Computed values

formula; symmetry; functional; result
BiGa3(BO3)4; R32; r²SCAN; "EFG V_zz (Bi) -12.9 ×10²¹ V/m²; η_Q(Bi) 0.00; abs(C_Q) for Bi 132 MHz; Bi NQR frequency ν_NQR (highest line) 22.0 MHz; EFG V_zz (Ga) -1.08 ×10²¹ V/m²; η_Q(Ga) 0.76"
yttrium chromium uranium oxide YCrUO6; P-31c; r2SCAN+U; "EFG V_zz (O) -3.31 ×10²¹ V/m²; η_Q(O) 0.93; abs(C_Q) for O 2.05 MHz; O NQR frequency ν_NQR (highest line) 0.548 MHz"
tantalum niobium vanadium nitride TaNb2VN; P4/mmm; r²SCAN; "EFG V_zz (Nb) -2.98 ×10²¹ V/m²; η_Q(Nb) 0.29; abs(C_Q) for Nb 23.1 MHz; Nb NQR frequency ν_NQR (highest line) 3.82 MHz; EFG V_zz (V) -11.5 ×10²¹ V/m²; η_Q(V) 0.00"
yttrium platinum nitride Y2PtN2; I4/mmm; r²SCAN; "EFG V_zz (Y) 6.57 ×10²¹ V/m²; η_Q(Y) 0.00; EFG V_zz (N) 3.83 ×10²¹ V/m²; η_Q(N) 0.00; abs(C_Q) for N 1.89 MHz; N NQR frequency ν_NQR (highest line) 1.42 MHz"
KMnBrCl2; P4/mmm; r2SCAN+U+rVV10; "EFG V_zz (K) 0.37 ×10²¹ V/m²; η_Q(K) 0.00; abs(C_Q) for K 0.535 MHz; K NQR frequency ν_NQR (highest line) 0.268 MHz; EFG V_zz (Mn) 1.73 ×10²¹ V/m²; η_Q(Mn) 0.00"
gallium protactinium fluoride GaPaF6; Fm-3m; r²SCAN; "EFG V_zz (Ga) 0.00 ×10²¹ V/m²; EFG V_zz (Pa) 0.00 ×10²¹ V/m²; EFG V_zz (F) 4.14 ×10²¹ V/m²; η_Q(F) 0.00"
Mg-Cu-Ga compound MgCu6Ga6; Immm; r²SCAN; "EFG V_zz (Mg) 0.26 ×10²¹ V/m²; η_Q(Mg) 0.75; abs(C_Q) for Mg 1.24 MHz; Mg NQR frequency ν_NQR (highest line) 0.343 MHz"
CsRbTiSe2S; C2/m; r2SCAN+rVV10; "EFG V_zz (S) 2.63 ×10²¹ V/m²; η_Q(S) 0.46; abs(C_Q) for S 4.42 MHz; S NQR frequency ν_NQR (highest line) 2.28 MHz"
CsSiB3O7; Pna21; r²SCAN; "EFG V_zz (Cs) -4.10 ×10²¹ V/m²; η_Q(Cs) 0.49; abs(C_Q) for Cs 0.340 MHz; Cs NQR frequency ν_NQR (highest line) 0.071 MHz; EFG V_zz (Si) -2.16 ×10²¹ V/m²; η_Q(Si) 0.80"
iridium niobium telluride IrNb3Te6; P6322; r²SCAN; "EFG V_zz (Te) 22.6 ×10²¹ V/m²; η_Q(Te) 0.28"
tolovkite (IrSbS); P213; r²SCAN; "EFG V_zz (Sb) 45.4 ×10²¹ V/m²; η_Q(Sb) 0.00; abs(C_Q) for Sb 596 MHz; Sb NQR frequency ν_NQR (highest line) 179 MHz; EFG V_zz (S) 1.92 ×10²¹ V/m²; η_Q(S) 0.00"
La-Ru-Ga compound La2RuGa2; C2/m; r²SCAN; "EFG V_zz (Ru) 3.50 ×10²¹ V/m²; η_Q(Ru) 0.19; abs(C_Q) for Ru 38.9 MHz; Ru NQR frequency ν_NQR (highest line) 11.6 MHz"